Simulation summary

Task: estimate the rev-vdW-DF2 result for SiH₂I adsorbed on Si-terminated TaSi₂(10-12) precovered with 7.9 Br per nm² (lateral cell area: 1.53 nm²) (remark: the surface itself rearranges; the layer rearranges into a higher form than its reference, and a lower one may exist; an adsorbed state may be short-lived; the layer has a lower arrangement that the search missed; may include a further rebuilding of the surface).
Answer: nearest-neighbour distance from adsorbate Si to surface Si 2.40 Å, length of the longest Si-H bond within the adsorbed species 1.49 Å and r(Si–I) within the adsorbate 2.49 Å